Calculated properties

CH3CH2CH3(ads) → CH3CH2CH2(ads) + H(ads) on clean Si-terminated ZrSi2(021), axes c < a < b by harmonic transition-state theory on RPBE//rev-vdW-DF2 (remark: the barrier may be too low, as DFT didn't follow the whole path) => base-10 logarithm of the per-site reverse rate constant in s⁻¹ at 300 °C and unit coverages -4.2, log10 of the reactive sticking coefficient at 300 °C -18.0
reaction Mo(C6H6)(CO)3* + O* → Mo(cyclo[CCHCHCHCHCH])(CO)3* + OH* on Mo(110) by harmonic transition-state theory on optB88-vdW//rev-vdW-DF2 (remark: the same calculation in rev-vdW-DF2 missed its lab check on barriers; an adsorbate's ring lies on the surface, and has nearly left its metal) => base-10 logarithm of the per-site reverse rate constant in s⁻¹ at 300 °C and unit coverages 0.3
CH2CN* → CH2* + CN* on Ni/Si-terminated NiSi(111) by harmonic transition-state theory on RPBE//rev-vdW-DF2 => base-10 logarithm of the per-site reverse rate constant in s⁻¹ at 300 °C and unit coverages -1.2
SiHCl3* dissociation to SiHCl2* and Cl* on N(CH3)2-precovered (3.7 nm⁻²), Si-terminated C54-TiSi2(111), periodic surface cell of 1.36 square nanometres by harmonic transition-state theory on optB88-vdW//rev-vdW-DF2 (remark: the same calculation in rev-vdW-DF2 missed its lab check on clean surfaces' barriers; the layer rearranges into a higher form than its reference, and a lower one may exist; the barrier may be too high, as the path starts above the reactants' lowest state; the surface itself rearranges; only an estimate, as no saddle converged) => base-10 logarithm of the per-site reverse rate constant in s⁻¹ at 300 °C and unit coverages -0.9
reaction Ru(cymene)(chd)* + O* → Ru(cyclo[CH2CHCHCHCHCH])(cymene)* + OH* on Ru(0001), chd: 1,3-cyclohexadiene, cymene: p-cymene by harmonic transition-state theory on rev-vdW-DF2 (remark: this method missed its lab check on barriers; an adsorbate's ring lies on the surface, and has nearly left its metal) => base-10 logarithm of the per-site reverse rate constant in s⁻¹ at 300 °C and unit coverages -19.9
reaction Ti(cyclo[CCHCHCHCH])(CH3)2(Cp)* → Ti(CH3)2(Cp)* + cyclo[CCHCHCHCH]* on Si/Ti-terminated Ti5Si3(0001) by harmonic transition-state theory on optB88-vdW//rev-vdW-DF2 (remark: the same calculation in rev-vdW-DF2 missed its lab check on barriers; the program warned about an electronic state) => base-10 logarithm of the per-site reverse rate constant in s⁻¹ at 300 °C and unit coverages -13.0
reaction Mo(PF3)4* → Mo(PF3)3* + PF3* on Mo/Si-terminated tetragonal MoSi2(110) by harmonic transition-state theory on r2SCAN+rVV10//rev-vdW-DF2 (remark: the same calculation in rev-vdW-DF2 missed its lab check on barriers; a ligand is bound by another atom than usual; an earlier saddle may be higher; no saddle was found on the path) => base-10 logarithm of the per-site reverse rate constant in s⁻¹ at 300 °C and unit coverages -0.4
dissociation of adsorbed Pt(cyclo[CH2CH2CHCHCH2CHCHCH])(CH3)2 into Pt(CH3)2* and cyclo[CH2CH2CHCHCH2CHCHCH]* on Pt(111) by harmonic transition-state theory on r2SCAN+rVV10//rev-vdW-DF2 (remark: the same calculation in rev-vdW-DF2 missed its lab check on barriers) => base-10 logarithm of the per-site reverse rate constant in s⁻¹ at 300 °C and unit coverages 2.2
CH3C(CH3)CH3* → CH3C(CH2)CH3* + H* on Al/Ru-terminated RuAl(110) by harmonic transition-state theory on rev-vdW-DF2 (remark: this method missed its lab check on barriers) => base-10 logarithm of the per-site reverse rate constant in s⁻¹ at 300 °C and unit coverages 5.3
NH3* + O* -> NH2* + OH* on Hf/N-terminated HfN (100) by harmonic transition-state theory on rev-vdW-DF2 (remark: this method missed its lab check on barriers) => base-10 logarithm of the per-site reverse rate constant in s⁻¹ at 300 °C and unit coverages 7.5
Ir(cycloocta-1,5-diene)(C5H5)_ads → Ir(cyclo[CCHCHCHCH])(cycloocta-1,5-diene)_ads + H_ads on the (111) facet of iridium, cod: 1,5-cyclooctadiene by harmonic transition-state theory on optB88-vdW//rev-vdW-DF2 (remark: the same calculation in rev-vdW-DF2 missed its lab check on barriers; an adsorbate's ring lies on the surface, and has nearly left its metal; the barrier may be too low, as DFT didn't follow the whole path) => base-10 logarithm of the per-site reverse rate constant in s⁻¹ at 300 °C and unit coverages -10.1
Al(C2H5)2I* → Al(C2H5)I* + C2H5* on aluminum-terminated D0₂₃-phase ZrAl3(110) by harmonic transition-state theory on optB88-vdW//rev-vdW-DF2 (remark: the same calculation in rev-vdW-DF2 missed its lab check on barriers; no saddle, as the path falls straight to the products; a reactant or product has no intact minimum; further bonds break past the saddle) => base-10 logarithm of the per-site reverse rate constant in s⁻¹ at 300 °C and unit coverages 10.7
the reaction Ti(NH3)CpCl* → Ti(NH3)(Cp)* + Cl* on N/Ti-terminated TiN(100) by harmonic transition-state theory on optB88-vdW//rev-vdW-DF2 (remark: the same calculation in rev-vdW-DF2 missed its lab check on barriers; a lower minimum than the products' lies just after the saddle) => base-10 logarithm of the per-site reverse rate constant in s⁻¹ at 300 °C and unit coverages 12.7
reaction Al(Cp)* → Al* + (Cp)* on Al-terminated NiAl(100) by harmonic transition-state theory on RPBE//rev-vdW-DF2 (remark: the barrier may be far too high, as the path may not begin at the reactant's lowest pose) => base-10 logarithm of the per-site reverse rate constant in s⁻¹ at 300 °C and unit coverages -0.9, log10 of the reactive sticking coefficient at 300 °C 0.0
reaction SiH3Cl* → SiH3* + Cl* on Ru/Si-terminated CsCl-type RuSi(110) with 16.5 Ru per nm² preadsorbed, periodic surface cell of 0.97 square nanometres by harmonic transition-state theory on RPBE//rev-vdW-DF2 (remark: the surface itself rearranges; the program warned about an electronic state; only an estimate, as no saddle converged; may be too fast, as any rise to the separated fragments isn't counted; a reactant or product has no intact minimum) => base-10 logarithm of the per-site reverse rate constant in s⁻¹ at 300 °C and unit coverages -8.5
reaction Ir(cyclo[CCHCHCHCH])* → Ir* + cyclo[CCHCHCHCH]* on Si-terminated IrSi(011) (axes b < a < c) precovered with 15.3 Si per nm², periodic surface cell of 1.57 square nanometres by harmonic transition-state theory on rev-vdW-DF2 (remark: this method missed its lab check on clean surfaces' barriers; the surface itself rearranges; an adsorbed state may be short-lived; the saddle has no imaginary mode on a rigid slab; the layer is metastable) => base-10 logarithm of the per-site reverse rate constant in s⁻¹ at 300 °C and unit coverages -0.3